Simulation summary

1. Mg₅Au₃ (I4/mcm), Zn incorporated on the Au sublattice (next to 10 Mg), doped with 16.7% zinc: LDA (remark: doubtful) density of states within about 0.4 eV of the Fermi level 0.240 states/eV per atom
2. Ti₂Cu₃Al₃ (Pmmm), neutral Ti-on-Al antisite (site 1 of 3), supercell size: 32 atoms: PBEsol (remark: doubtful: the average over energy may be far from the value at the Fermi level itself, and can even change the other way) density of states within about 0.4 eV of the Fermi level 0.766 states/eV per atom
3. Ni5GeSi (P4/mmm), In substituting for Ge, 1 in 4: HISS density of states within about 0.4 eV of the Fermi level 0.205 states/eV per atom
4. RuZnSn4 (I4/mcm), neutral Zn-on-Ru antisite, 24-atom cell: r2SCAN+D3(BJ) density of states within about 0.4 eV of the Fermi level 0.392 states/eV per atom
5. Pt₄GaSn (P4/mmm), neutral Pt-on-Sn antisite, supercell size: 24 atoms: SCAN density of states within about 0.4 eV of the Fermi level 0.482 states/eV per atom
6. AgScCdAl (Pmmm): PBEsol density of states within about 0.4 eV of the Fermi level 0.669 states/eV per atom
7. CoRuAg₃Cu₃ (P2/m): PBEsol density of states within about 0.4 eV of the Fermi level 0.694 states/eV per atom, spin polarisation near the Fermi level -31.95 %, largest spin moment on one atom 1.625 μB, energy of mixing from Co2Ag3Cu3 and Ru2Ag3Cu3 in the R-3m structure 4.577 meV/atom
8. Au5Ag2Cu (C2/m), neutral Au vacancy (next to 8 Au and 4 Cu), 32-atom cell: r2SCAN+SOC density of states within about 0.4 eV of the Fermi level 0.279 states/eV per atom